When V_O near the interface of orthorhombic Hf₀.₅Zr₀.₅O₂ with its (100) face on amorphous SiO₂ (a-SiO₂ side of interface 1, d = 1.9 Å) is calculated with DFT-HSE06 (remark: one site in one model; a metastable level; the defect moves or rebonds away from this site; a nearby site is lower; a lower state of another sort isn't counted; this method missed its lab check), the trap energy above the o-Hf₀.₅Zr₀.₅O₂ valence band maximum, +2/+1 transition is 3.71 eV.
We ran DFT-HSE06 on V_O near the interface of orthorhombic Hf₀.₅Zr₀.₅O₂ with its (100) face on amorphous Al₂O₃ (d = 0.1 Å from interface 2 into a-Al₂O₃, first shell 2 Al / 1 Hf / 1 Zr) (remark: one site in one model; a lower structure may be missing; this method missed its lab check) and found that its trap energy above the o-Hf₀.₅Zr₀.₅O₂ valence band maximum, +2/0 transition is 4.23 eV, its depth of the (+2/0) trap level below the conduction band edge of orthorhombic Hf₀.₅Zr₀.₅O₂ is 1.33 eV, its defect level (+2/0) above EV of a-Al₂O₃ is 3.76 eV and its EC − Et (+2/0, a-Al₂O₃) is 1.68 eV.